Computed values

At the transition-state theory on r²SCAN+rVV10 level, one H2 molecule in vitreous Si4O5N2 (at one cell's bottleneck, in a ring of 7 Si, 4 N and 3 O atoms, centred 2.22 Å from the nearest atom of the undisturbed glass, closest contact H to O 2.25 Å) (remark: not checked against measurements; a learned potential made the glass; uncertain by an order of magnitude or more; a real film may be far more permeable) shows a decadic logarithm of the gas permeability coefficient in mol·m⁻¹·s⁻¹·Pa⁻¹ for that cell at infinite dilution and 25 °C of -18.8, a decadic logarithm of the gas permeability coefficient in mol·m⁻¹·s⁻¹·Pa⁻¹ for that cell at infinite dilution and 200 °C of -16.7, a decadic logarithm of the gas permeability coefficient in mol·m⁻¹·s⁻¹·Pa⁻¹ for that cell at infinite dilution and 400 °C of -15.6 and a decadic logarithm of the gas permeability coefficient in mol·m⁻¹·s⁻¹·Pa⁻¹ for that cell at infinite dilution and 900 °C of -14.4.
According to transition-state theory on r²SCAN+rVV10, one Cl2 molecule in amorphous GeS2 (at one cell's bottleneck, centred 1.77 Å from the nearest atom of the undisturbed glass, closest contact Cl to S 3.04 Å) (remark: not checked against measurements; a learned potential made the glass; for the intact gas, which may also react with the glass; the gas reacts beyond the saddle; the barrier is only a lower bound for its path; uncertain by an order of magnitude or more; a real film may be far more permeable) has a decadic logarithm of the gas permeability coefficient in mol·m⁻¹·s⁻¹·Pa⁻¹ for that cell at infinite dilution and 200 °C of -20.7 and a decadic logarithm of the gas permeability coefficient in mol·m⁻¹·s⁻¹·Pa⁻¹ for that cell at infinite dilution and 400 °C of -19.1.
According to transition-state theory on r²SCAN+rVV10, one Kr atom in vitreous La2Si2O7 (at one cell's bottleneck, centred 1.75 Å from the nearest atom of the undisturbed glass, closest contact Kr to O 2.71 Å) (remark: not checked against measurements; a learned potential made the glass; bonds of the glass change; what the saddle joins is unconfirmed; one of the path's saddles is unconfirmed, so the barrier may be too low; a lower path may be missing; uncertain by an order of magnitude or more; a real film may be far more permeable) has a decadic logarithm of the gas permeability coefficient in mol·m⁻¹·s⁻¹·Pa⁻¹ for that cell at infinite dilution and 25 °C of -71.2, a decadic logarithm of the gas permeability coefficient in mol·m⁻¹·s⁻¹·Pa⁻¹ for that cell at infinite dilution and 200 °C of -50.2, a decadic logarithm of the gas permeability coefficient in mol·m⁻¹·s⁻¹·Pa⁻¹ for that cell at infinite dilution and 400 °C of -39.6 and a decadic logarithm of the gas permeability coefficient in mol·m⁻¹·s⁻¹·Pa⁻¹ for that cell at infinite dilution and 900 °C of -28.9.
At the transition-state theory on r²SCAN+rVV10 level, one H2 molecule in vitreous GeSe2 (at one cell's bottleneck, in a ring of 10 Ge and 10 Se atoms, centred 2.5 Å from the nearest atom of the undisturbed glass, closest contact H to Se 2.54 Å) (remark: not checked against measurements; a learned potential made the glass; uncertain by an order of magnitude or more; a real film may be far more permeable) shows a decadic logarithm of the gas permeability coefficient in mol·m⁻¹·s⁻¹·Pa⁻¹ for that cell at infinite dilution and 25 °C of -17.0, a decadic logarithm of the gas permeability coefficient in mol·m⁻¹·s⁻¹·Pa⁻¹ for that cell at infinite dilution and 200 °C of -15.4 and a decadic logarithm of the gas permeability coefficient in mol·m⁻¹·s⁻¹·Pa⁻¹ for that cell at infinite dilution and 400 °C of -14.6.
At the transition-state theory on r²SCAN+rVV10 level, one H2O molecule in vitreous As2Se3 (at one cell's bottleneck, centred 2.07 Å from the nearest atom of the undisturbed glass, closest contact H to Se 2.15 Å) (remark: not checked against measurements; a learned potential made the glass; may hold only below about 10^3 Pa; one of the path's saddles is unconfirmed, so the barrier may be too low; a lower path may be missing; uncertain by an order of magnitude or more; a real film may be far more permeable) shows a decadic logarithm of the gas permeability coefficient in mol·m⁻¹·s⁻¹·Pa⁻¹ for that cell at infinite dilution and 25 °C of -23.3.
According to transition-state theory on r²SCAN on r²SCAN+rVV10 geometries, one Kr atom in vitreous ZrSiO4 (remark: not checked against measurements; a learned potential made the glass; uncertain by an order of magnitude or more; a real film may be far more permeable; in some cells what the saddle joins is unconfirmed) has a log10 permeability in mol/(m s Pa) at 25 °C (dilute-gas limit, median of 5 cells) of -75.2, a log10 permeability in mol/(m s Pa) at 200 °C (dilute-gas limit, median of 5 cells) of -52.8, a log10 permeability in mol/(m s Pa) at 400 °C (dilute-gas limit, median of 5 cells) of -41.4 and a log10 permeability in mol/(m s Pa) at 900 °C (dilute-gas limit, median of 5 cells) of -29.9.
At the transition-state theory on r²SCAN+rVV10 level, one CO molecule in vitreous TiSi2O6 (at one cell's bottleneck, in a ring of 3 Ti, 4 Si and 7 O atoms, centred 1.93 Å from the nearest atom of the undisturbed glass, closest contact C to O 2.40 Å) (remark: not checked against measurements; a learned potential made the glass; uncertain by an order of magnitude or more; a real film may be far more permeable) shows a decadic logarithm of the gas permeability coefficient in mol·m⁻¹·s⁻¹·Pa⁻¹ for that cell at infinite dilution and 25 °C of -28.8, a decadic logarithm of the gas permeability coefficient in mol·m⁻¹·s⁻¹·Pa⁻¹ for that cell at infinite dilution and 200 °C of -23.8, a decadic logarithm of the gas permeability coefficient in mol·m⁻¹·s⁻¹·Pa⁻¹ for that cell at infinite dilution and 400 °C of -21.2 and a decadic logarithm of the gas permeability coefficient in mol·m⁻¹·s⁻¹·Pa⁻¹ for that cell at infinite dilution and 900 °C of -18.4.
At the transition-state theory on rev-vdW-DF2 on r²SCAN+rVV10 geometries level, one HF molecule in amorphous Si44O66 cell representing SiOₓ at x = 1.5 (remark: not checked against measurements; the glass is a bond-switching model; uncertain by an order of magnitude or more; a real film may be far more permeable; in some cells a lower path may be missing) shows a log10 permeability in mol/(m s Pa) at 200 °C (dilute-gas limit, median of 5 cells) of -18.0, a log10 permeability in mol/(m s Pa) at 400 °C (dilute-gas limit, median of 5 cells) of -17.1 and a log10 permeability in mol/(m s Pa) at 900 °C (dilute-gas limit, median of 5 cells) of -16.2.
At the transition-state theory on r²SCAN+rVV10 level, one N2 molecule in vitreous InGaZnO4 (at one cell's bottleneck, in a ring of 4 In, 2 Zn and 6 O atoms, centred 1.84 Å from the nearest atom of the undisturbed glass, closest contact N to Zn 2.06 Å) (remark: not checked against measurements; a learned potential made the glass; bonds of the glass change; a lower path may be missing; uncertain by an order of magnitude or more; a real film may be far more permeable) shows a decadic logarithm of the gas permeability coefficient in mol·m⁻¹·s⁻¹·Pa⁻¹ for that cell at infinite dilution and 25 °C of -80.4, a decadic logarithm of the gas permeability coefficient in mol·m⁻¹·s⁻¹·Pa⁻¹ for that cell at infinite dilution and 200 °C of -56.5 and a decadic logarithm of the gas permeability coefficient in mol·m⁻¹·s⁻¹·Pa⁻¹ for that cell at infinite dilution and 400 °C of -44.3.
According to transition-state theory on r²SCAN+rVV10, one triplet O2 molecule in vitreous Hf2Si2O5N2 (at one cell's bottleneck, in a ring of 2 Hf, 4 Si, 2 N and 4 O atoms, centred 1.84 Å from the nearest atom of the undisturbed glass, closest contact O to O 2.32 Å) (remark: not checked against measurements; a learned potential made the glass; the search can miss sites where the gas takes an electron or reacts; for the intact gas, which may also react with the glass; uncertain by an order of magnitude or more; a real film may be far more permeable) has a decadic logarithm of the gas permeability coefficient in mol·m⁻¹·s⁻¹·Pa⁻¹ for that cell at infinite dilution and 25 °C of -56.9, a decadic logarithm of the gas permeability coefficient in mol·m⁻¹·s⁻¹·Pa⁻¹ for that cell at infinite dilution and 200 °C of -41.7, a decadic logarithm of the gas permeability coefficient in mol·m⁻¹·s⁻¹·Pa⁻¹ for that cell at infinite dilution and 400 °C of -34.0 and a decadic logarithm of the gas permeability coefficient in mol·m⁻¹·s⁻¹·Pa⁻¹ for that cell at infinite dilution and 900 °C of -26.0.
According to transition-state theory on r²SCAN+rVV10, one triplet O2 molecule in amorphous Nb2O5 (remark: not checked against measurements; a learned potential made the glass; the search can miss sites where the gas takes an electron or reacts; uncertain by an order of magnitude or more; a real film may be far more permeable; in some cells what the saddle joins is unconfirmed, or the top is approximate, as no saddle converged, or a lower path may be missing) has a log10 permeability in mol/(m s Pa) at 25 °C (dilute-gas limit, median of 5 cells) of -41.0, a log10 permeability in mol/(m s Pa) at 200 °C (dilute-gas limit, median of 5 cells) of -31.7 and a log10 permeability in mol/(m s Pa) at 400 °C (dilute-gas limit, median of 5 cells) of -26.9.
At the transition-state theory on r²SCAN+rVV10 level, one Ar atom in vitreous Y2O3 (at one cell's bottleneck, centred 1.71 Å from the nearest atom of the undisturbed glass, closest contact Ar to O 2.61 Å) (remark: not checked against measurements; a learned potential made the glass; bonds of the glass change; a lower path may be missing; uncertain by an order of magnitude or more; a real film may be far more permeable) shows a decadic logarithm of the gas permeability coefficient in mol·m⁻¹·s⁻¹·Pa⁻¹ for that cell at infinite dilution and 25 °C of -84.0, a decadic logarithm of the gas permeability coefficient in mol·m⁻¹·s⁻¹·Pa⁻¹ for that cell at infinite dilution and 200 °C of -58.2 and a decadic logarithm of the gas permeability coefficient in mol·m⁻¹·s⁻¹·Pa⁻¹ for that cell at infinite dilution and 400 °C of -45.2.